Computed values

Ga2Fe4Mn2C [P4/mmm], Pb-for-Ga substitution, Pb doping level: 25%; PBEsol+DMFT; largest lasting moment of a d shell in the paramagnet 2.350 μB; largest instantaneous moment of a d shell 2.877 μB
NbTa2Sc3C6 [C2/m]; PBEsol+DMFT; largest lasting moment of a d shell in the paramagnet 0.000 μB; largest instantaneous moment of a d shell 1.623 μB; mass enhancement of the quasiparticles 1.006
Mn3SnC [Pm-3m], P substituting for C, 1 in 8; PBEsol+DMFT; largest lasting moment of a d shell in the paramagnet 3.152 μB; largest instantaneous moment of a d shell 3.399 μB
NiFe2Mn [I4/mmm], (1 0 0)-oriented surface, 6.9 Å thick film; PBEsol+DMFT; largest lasting moment of a d shell in the paramagnet 3.642 μB; largest instantaneous moment of a d shell 3.772 μB